Calculated properties

Compound, Symmetry, Functional, Mean Co Bader volume [Å3], Mean H Bader volume [Å3], Mean C Bader volume [Å3], Mean O Bader volume [Å3]
CoC4O4·6H2O, "P21/c, monoclinic", r2SCAN+U+rVV10, 9.3, 1.6, 8.6, 16.2